DFT results

Ag2Au7Zn2 intermetallic (P-1, #2) by r²SCAN -> electrons per atom (filled shells, Ag 4d) 9.9, band centre from the Fermi level (filled shells, Ag 4d) -4.87 eV, electrons per atom (filled shells, Au 5d) 9.8, band centre from the Fermi level (filled shells, Au 5d) -4.44 eV, electrons per atom (filled shells, Zn 3d) 10, band centre from the Fermi level (filled shells, Zn 3d) -7.69 eV